Simulation summary

We ran DD-PBE0 + transition-state theory with r2SCAN prefactors on oxygen vacancy (V_O) in amorphous indium gallium oxide with In:Ga = 3:1 (structure 6, 180 atoms per cell) (remark: a learned potential made the glass; not checked against measurements; corrected for the glass's own relaxation) and found that its log10 D_eff [cm²/s] (T = 200 °C, EF = CBM, trapping at q = 0) is -14.2.
When interstitial H in loosely packed, low-density amorphous InGaZnO4 (5.24 g/cm³) (structure 8, 168 atoms per cell) is calculated with HSE06 (relaxed in HSE06) + transition-state theory with r2SCAN prefactors (remark: a learned potential made the glass; the activation energy is too high, to judge by measurements), the defect diffusivity at 100 °C in charge state +1, as log10(D in cm²/s) is -19.4, the defect diffusivity at 200 °C in charge state +1, as log10(D in cm²/s) is -15.8, the defect diffusivity at 300 °C in charge state +1, as log10(D in cm²/s) is -13.5 and the defect diffusivity at 400 °C in charge state +1, as log10(D in cm²/s) is -11.9.
We ran DD-PBE0 + transition-state theory with r2SCAN prefactors on interstitial H in amorphous In-Ga-Sn oxide (In:Ga:Sn = 4:1:1) (mean over samples) (remark: a learned potential made the glass; the activation energy is too high, to judge by measurements on In-Ga-Zn oxides) and found that its defect diffusivity at 100 °C in charge state +1, as log10(D in cm²/s) is -19.6, its defect diffusivity at 200 °C in charge state +1, as log10(D in cm²/s) is -15.8, its defect diffusivity at 300 °C in charge state +1, as log10(D in cm²/s) is -13.2 and its defect diffusivity at 400 °C in charge state +1, as log10(D in cm²/s) is -11.5.
We ran DD-PBE0 + transition-state theory with r2SCAN prefactors on H_i defect in amorphous In-Zn oxide, cation ratio In:Zn = 1:5 (structure 6, 150 atoms per cell) (remark: a learned potential made the glass; the activation energy is too high, to judge by measurements) and found that its defect diffusivity at 100 °C in charge state +1, as log10(D in cm²/s) is -14.0 and its defect diffusivity at 200 °C in charge state +1, as log10(D in cm²/s) is -11.4.
When H at an interstitial site in amorphous In-Al-Zn oxide (In:Al:Zn = 3:1:2 at. ratio) (mean across samples) is calculated with DD-PBE0 + transition-state theory with r2SCAN prefactors (remark: a learned potential made the glass; the activation energy is too high, to judge by measurements on In-Ga-Zn oxides), the defect diffusivity at 100 °C in charge state +1, as log10(D in cm²/s) is -18.6, the defect diffusivity at 200 °C in charge state +1, as log10(D in cm²/s) is -15.0, the defect diffusivity at 300 °C in charge state +1, as log10(D in cm²/s) is -12.6 and the defect diffusivity at 400 °C in charge state +1, as log10(D in cm²/s) is -11.0.
When an O vacancy in amorphous In-Ga-Zn oxide (In:Ga:Zn = 3:1:2) (168-atom sample no. 6) is calculated with HISS + transition-state theory with r2SCAN prefactors (remark: a learned potential made the glass; not checked against measurements; corrected for the glass's own relaxation; a lower path may be missing), the defect diffusivity at 100 °C in charge state +2, as log10(D in cm²/s) is -23.8, the defect diffusivity at 200 °C in charge state +2, as log10(D in cm²/s) is -19.0, the defect diffusivity at 300 °C in charge state +2, as log10(D in cm²/s) is -15.9 and the defect diffusivity at 400 °C in charge state +2, as log10(D in cm²/s) is -13.6.
When H_i defect in amorphous Sn-Zn oxide, cation ratio Sn:Zn = 1:1 (structure 3, 155 atoms per cell) is calculated with HSE06 (relaxed in HSE06) + transition-state theory with r2SCAN prefactors (remark: a learned potential made the glass; the activation energy is too high, to judge by measurements on In-Ga-Zn oxides), the log10 D_eff [cm²/s] (T = 100 °C, EF = CBM, trapping at q = -1) is -16.2, the log10 D_eff [cm²/s] (T = 200 °C, EF = CBM, trapping at q = -1) is -13.2, the log10 D_eff [cm²/s] (T = 300 °C, EF = CBM, trapping at q = -1) is -11.3 and the log10 D_eff [cm²/s] (T = 400 °C, EF = CBM, trapping at q = -1) is -10.0.
We ran DD-PBE0 + transition-state theory with r2SCAN prefactors on an O vacancy in amorphous In-Ga-Zn oxide (In:Ga:Zn = 2:1:2) (mean over samples) (remark: a learned potential made the glass; not checked against measurements) and found that its log10 D_eff [cm²/s] (T = 100 °C, EF = CBM, trapping at q = 0) is -23.5.